| Formula | Space group | Functional | Result |
|---|---|---|---|
| HfV5Ga6 | No. 65 | DFT-r2SCAN | hafnium 5d density of states at the Fermi energy per eV per hafnium atom 0.42; vanadium 3d density of states at the Fermi energy per eV per vanadium atom 0.66; gallium 4s density of states at the Fermi energy per eV per gallium atom 0.025; gallium 4p density of states at the Fermi energy per eV per gallium atom 0.12 |
| Rh2AgB | No. 164 | DFT-r2SCAN | rhodium 4d density of states at the Fermi energy per eV per rhodium atom 0.71; silver 4d density of states at the Fermi energy per eV per silver atom 0.071; boron 2p density of states at the Fermi energy per eV per boron atom 0.077 |
| Hf6CoZn2 | No. 189 | DFT-r2SCAN | hafnium 5d density of states at the Fermi energy per eV per hafnium atom 1.19; cobalt 3d density of states at the Fermi energy per eV per cobalt atom 0.62; zinc 3d density of states at the Fermi energy per eV per zinc atom 0.033 |
| Pt3In2Ge | No. 63 | DFT-r2SCAN | platinum 5d density of states at the Fermi energy per eV per platinum atom 0.19; indium 5s density of states at the Fermi energy per eV per indium atom 0.068; indium 5p density of states at the Fermi energy per eV per indium atom 0.31; germanium 4s density of states at the Fermi energy per eV per germanium atom 0.067; germanium 4p density of states at the Fermi energy per eV per germanium atom 0.33 |
| CaPt2In7 | No. 139 | DFT-r2SCAN | calcium 3d density of states at the Fermi energy per eV per calcium atom 0.55; platinum 5d density of states at the Fermi energy per eV per platinum atom 0.23; indium 5s density of states at the Fermi energy per eV per indium atom 0.073; indium 5p density of states at the Fermi energy per eV per indium atom 0.41 |
| La8Ge3Te4S | No. 166 | r²SCAN+rVV10 | lanthanum 5d density of states at the Fermi energy per eV per lanthanum atom 0.48; lanthanum 4f density of states at the Fermi energy per eV per lanthanum atom 0.063; germanium 4s density of states at the Fermi energy per eV per germanium atom 0.001; germanium 4p density of states at the Fermi energy per eV per germanium atom 0.11; tellurium 5s density of states at the Fermi energy per eV per tellurium atom 0.002; tellurium 5p density of states at the Fermi energy per eV per tellurium atom 0.060 |
| ZrAgZn11 | No. 12 | DFT-r2SCAN | zirconium 4d density of states at the Fermi energy per eV per zirconium atom 0.87; silver 4d density of states at the Fermi energy per eV per silver atom 0.028; zinc 3d density of states at the Fermi energy per eV per zinc atom 0.005 |
| ZrAgAuZn | F-43m | DFT-r2SCAN | zirconium 4d density of states at the Fermi energy per eV per zirconium atom 1.07; silver 4d density of states at the Fermi energy per eV per silver atom 0.075; gold 5d density of states at the Fermi energy per eV per gold atom 0.057; zinc 3d density of states at the Fermi energy per eV per zinc atom 0.015 |